Computed values

Eu5Pb3 in I4/mcm by r2SCAN => electrons per atom (filled shells, Eu 5d) 1.4, band centre from the Fermi level (filled shells, Eu 5d) -1.73 eV, electrons per atom (filled shells, Eu 4f) 6.8, band centre from the Fermi level (filled shells, Eu 4f) -0.30 eV, electrons per atom (filled shells, Pb 6s) 1.4, band centre from the Fermi level (filled shells, Pb 6s) -8.07 eV
Ba₂Pd₁₂As₇ (barium palladium arsenide) in P3̄ by r2SCAN => electrons per atom (filled shells, Ba 5p) 6.0, band centre from the Fermi level (filled shells, Ba 5p) -13.21 eV, electrons per atom (filled shells, Pd 4d) 9.3, band centre from the Fermi level (filled shells, Pd 4d) -3.18 eV, electrons per atom (filled shells, As 4s) 1.7, band centre from the Fermi level (filled shells, As 4s) -11.56 eV
Heusler Ni₂TiGa by r2SCAN => electrons per atom (filled shells, Ga 4p) 2.8, band centre from the Fermi level (filled shells, Ga 4p) -3.75 eV
Ba-Sr compound Ba₂Sr in Cm by r2SCAN => electrons per atom (filled shells, Ba 5p) 6.0, band centre from the Fermi level (filled shells, Ba 5p) -14.65 eV